Simulation summary

At the r2SCAN level, the (221) surface of Cu2ZnSiSeS3 (Cm) shows a surface formation energy of 0.55 J/m^2.
According to r2SCAN+rVV10, the (21-31) surface of HoRh3Ge7 (R-3c) has a surface formation energy of 1.43 J/m^2.
At the r2SCAN level, the (101) face of SnGd (No. 63) shows a surface formation energy of 0.87 J/m^2.
According to r2SCAN, the (10-11) face of Mn3V3Si2 (No. 155) has a surface formation energy of 2.08 J/m^2.
At the r2SCAN level, the (0001) face of La5Se4I (No. 166) shows a surface formation energy of 0.37 J/m^2.
According to r2SCAN, the (001) face of Ga4LaCa2 (No. 71) has a surface formation energy of 0.52 J/m^2.
At the r2SCAN level, the (107) surface of Rh5Pt2 (I4/mmm) shows a surface formation energy of 2.07 J/m^2.
According to r2SCAN, the (103) surface of Hf3CN2 (Immm) has a surface formation energy of 1.79 J/m^2.
According to r2SCAN+rVV10, the (112) face of Sn4S5 (No. 87) has a surface formation energy of 0.34 J/m^2.
At the r2SCAN+rVV10 level, the (01-11) face of glaserite K1.5Na0.5SO4 shows a surface formation energy of 0.50 J/m^2.
According to r2SCAN, the (10-4) face of Pt2Y6C (No. 14) has a surface formation energy of 1.07 J/m^2.
At the r2SCAN level, the (01-11) face of ordered Rb1.5Na0.5CrO4 (No. 164) (NSP calculation) shows a surface formation energy of 0.32 J/m^2.
According to r2SCAN, the (001) face of BaLaCuO5B (No. 100) (remark: may be polar) has a surface formation energy of 0.92 J/m^2.
At the r2SCAN level, the (112) face of Ir3NiSi2 (No. 115) (NSP calculation) shows a surface formation energy of 2.19 J/m^2.
At the r2SCAN+rVV10 level, the (010) face of scandium sesquiselenide (No. 70) shows a surface formation energy of 0.61 J/m^2.
At the r2SCAN level, the (110) surface of LiNb2O5 (Cmcm) shows a surface formation energy of 0.85 J/m^2.
According to r2SCAN, the (11-1) face of ZrHfO (No. 14) has a surface formation energy of 2.11 J/m^2.
According to r2SCAN, the (111) face of AlU (No. 51) has a surface formation energy of 1.42 J/m^2.
According to r2SCAN, the (102) face of Cr5B3 (No. 140) (NSP calculation) has a surface formation energy of 3.50 J/m^2.
According to r2SCAN, the (010) face of Sc5CO5 (No. 12) has a surface formation energy of 1.11 J/m^2.
At the r2SCAN+rVV10 level, the (213) face of BeCu2GeTe4 (No. 82) (remark: may be polar) shows a surface formation energy of 0.61 J/m^2.
At the r2SCAN level, the (012) surface of C2N2 (Pbca) shows a surface formation energy of 0.05 J/m^2.
At the r2SCAN level, the (110) surface of CaFeSi2O6 (C2/c) shows a surface formation energy of 0.85 J/m^2.
According to r2SCAN, the (102) face of orthorhombic dicalcium stannide has a surface formation energy of 0.75 J/m^2.
At the r2SCAN+U level, the (110) face of nickel(II) antimonate (No. 136) shows a surface formation energy of 1.39 J/m^2.
At the r2SCAN level, the (210) face of CdSiN2 (No. 33) shows a surface formation energy of 1.82 J/m^2.
According to r2SCAN+rVV10, the (001) face of ZnErAsO (No. 129) has a surface formation energy of 1.03 J/m^2.
According to r2SCAN, the (010) face of Ho5SiS5 (No. 12) has a surface formation energy of 0.68 J/m^2.
According to r2SCAN+rVV10, the (010) face of ZnAg2SiS4 (No. 7) has a surface formation energy of 0.41 J/m^2.
At the r2SCAN level, the (11-23) face of Al3CuNb2 (No. 166) shows a surface formation energy of 2.31 J/m^2.
According to r2SCAN, the (105) face of Al4Co5Fe (No. 123) has a surface formation energy of 2.41 J/m^2.
At the r2SCAN level, the (0001) face of vanadium aluminium carbide MAX phase (No. 194) shows a surface formation energy of 2.50 J/m^2.